First-principles data

crystal & symmetry & case & functional & result \\
\hline
Tl3PaBr7 & Cm & - & r2SCAN+rVV10 & effective mass of electrons at an angle of 13° to the normal of the (100) plane 23 m_e; effective electron mass at 13° to the c direction 33 m_e; electron mass parallel to the b-axis 46 m_e \\
Rb3La2CeS6 & C2/m & - & HSE06 hybrid DFT & calculated direct gap E_g^dir 3.04 eV \\
C10H14B2CdCl4N2O4 & P-1 & - & r2SCAN+rVV10 & n(Cl 3p) per atom summed over filled states 5.7; centre of gravity of the occupied Cl 3p states with respect to the top of the valence band -1.01 eV \\
Ta2Ni3Se8 & Pbam & - & r2SCAN meta-GGA & stiffness coefficient c44 15.8 GPa; stiffness coefficient c55 19.7 GPa; stiffness coefficient c66 30.9 GPa \\
LaIr2GaP & P4/nmm & - & r2SCAN meta-GGA & closest Ir–P contact distance 2.30 Å; closest Ir–Ga contact distance 2.59 Å; closest La–Ir contact distance 3.09 Å \\
Hf2NbGa2 & P4/mbm & - & r2SCAN meta-GGA & n(Hf 5d) per atom summed over filled states 3.0; normalized first moment of the occupied Hf 5d projected density of states about E_F -1.71 eV; n(Nb 4d) per atom summed over filled states 4.1; normalized first moment of the occupied Nb 4d projected density of states about E_F -1.33 eV; n(Ga 4s) per atom summed over filled states 1.0; normalized first moment of the occupied Ga 4s projected density of states about E_F -6.75 eV \\
ScNi4Cu8 & I4/mmm & - & r2SCAN meta-GGA & Sc 3d partial density of states at the Fermi level per eV per Sc atom 0.48; Ni 3d partial density of states at the Fermi level per eV per Ni atom 0.75; Cu 3d partial density of states at the Fermi level per eV per Cu atom 0.12 \\
TlNbH2Cl8 & P-1 & - & r2SCAN+rVV10 & effective mass of holes at 14° to the ac-plane normal 1.6 m_e; effective mass of holes at 13° to the a-axis 2.4 m_e; m_h* (5° from c*) 12 m_e \\
Y3ZnC & Pnma & - & r2SCAN meta-GGA & unscreened Drude ħω_p 1.87 eV; lowest bare plasma energy over all polarisations 1.38 eV; first (lowest) plasmon energy 13.31 eV; opaque-surface solar absorptance α_sol 53 %; T_vis of a 10 nm film 30 %; hyperbolic bandwidth 0.00 eV \\
Sr2TaO3N & Cmcm & - & r2SCAN meta-GGA & stiffness coefficient c11 246 GPa; stiffness coefficient c12 95.6 GPa; stiffness coefficient c13 84.0 GPa; stiffness coefficient c22 233 GPa; stiffness coefficient c23 78.6 GPa; stiffness coefficient c33 257 GPa \\
Ce2Ir3Cu & R-3m & - & r2SCAN meta-GGA & EFG V_zz (Cu) -3.63 ×10²¹ V/m²; η_Q(Cu) 0.00; unsigned quadrupole coupling constant (QCC) of Cu 19.3 MHz; highest Cu NQR frequency 9.64 MHz \\
ZrVMo & Imma & - & r2SCAN meta-GGA & electronic density of states at the Fermi level N(E_F) 0.96 per eV per atom \\
Sc2AgIn & P4/mmm & - & r2SCAN meta-GGA & mean Sc Bader volume 12.7 Å³; mean Ag Bader volume 28.5 Å³; mean In Bader volume 31.2 Å³ \\
BaRh2In & P6_3/mmc & - & r2SCAN meta-GGA & unscreened Drude ħω_p 3.66 eV; lowest bare plasma energy over all polarisations 1.88 eV; first (lowest) plasmon energy 9.81 eV; opaque-surface solar absorptance α_sol 47 %; T_vis of a 10 nm film 34 %; hyperbolic bandwidth 0.02 eV \\
KGeH & P2_1/m & - & r2SCAN+rVV10 & energy above the ground-state hull 0.0 meV per atom; E_coh 2.69 eV atom⁻¹; volumetric mass density 2.81 g/cm³ \\
Pb2Mn2CrO9 & P-1 & - & r2SCAN+U & magnetisation μ_0M 0.38 T \\
Li2Fe3(P2O7)2 & P2_1/c & - & r2SCAN+U shifted to the HSE06 gap & refractive index along the b axis at 589 nm 1.69; n(589 nm) nearly ⊥ bc 1.69; index of refraction at 589 nm for light polarized 4° from the c-axis 1.70 \\
MgIrBi & F-43m & - & r2SCAN meta-GGA & n(Ir 5d) per atom summed over filled states 8.5; normalized first moment of the occupied Ir 5d projected density of states about E_F -2.23 eV; n(Bi 6s) per atom summed over filled states 1.8; normalized first moment of the occupied Bi 6s projected density of states about E_F -11.38 eV; n(Bi 6p) per atom summed over filled states 3.5; normalized first moment of the occupied Bi 6p projected density of states about E_F -3.71 eV \\
In2HfF6 & P-3m1 & - & r2SCAN+rVV10 & conduction-band density-of-states effective mass 0.92 m_e; 300 K effective density of conduction-band states N_C 2.2e+19 cm^-3; gap to the next-higher conduction band 1.27 eV; valence-band hole effective mass 4.7 m_e; density-of-states mass m_d* for holes 6.0 m_e; hole effective density of states (Nv) at room temperature 3.7e+20 cm^-3 \\
BiMg2ScO6 & R3 & - & r2SCAN meta-GGA & formation energy per atom -2.49 eV atom⁻¹ \\
SrAlSn3 & C2/m & - & r2SCAN meta-GGA & electronic density of states at the Fermi level N(E_F) 0.37 per eV per atom \\
Ca2Au3Ga2 & C2/m & - & r2SCAN meta-GGA & unscreened Drude ħω_p 4.59 eV; lowest bare plasma energy over all polarisations 3.30 eV; first (lowest) plasmon energy 12.00 eV; localised surface plasmon Q factor (−ε_1/ε_2) for 633 nm light 0.51; opaque-surface solar absorptance α_sol 36 %; T_vis of a 10 nm film 27 % \\
BaMg5Cu2 & Immm & - & r2SCAN meta-GGA & reflectivity (450 nm) 66 %; reflectivity (550 nm) 72 %; reflectivity (633 nm) 74 %; reflectivity (650 nm) 75 % \\
Co2Ga2Sn & P-3m1 & 119Sn Mössbauer spectrum & r2SCAN meta-GGA & Sn isomer shift relative to CaSnO3 or SnO2 1.56 mm/s; tin quadrupole splitting Δ -2.21 mm/s; EFG V_zz (Sn) 26.6 ×10²¹ V/m²; η_Q(Sn) 0.03 \\